Computed values

compound	symmetry	case	theory	remark	calculated lowest direct bandgap [eV]
tetragonal TiSiO4	I4_1md	under biaxial strain of +0.75% in the (100) plane	GLLB-SC	-	3.678
tetragonal tin tungsten oxide SnWO5	I4mm	-	HSE06 hybrid DFT	-	3.852
orthorhombic ordered Ga0.75Al0.25Sb	Pmm2	-	HSE06@PBE	doubtful: the step to a band edge, which was taken from another method's bands, may not hold here	0.969
tetragonal GeS2	P4_2/nmc	under biaxial strain of -4.5% in the (001) plane	GW (G₀W₀@PBE)	-	2.817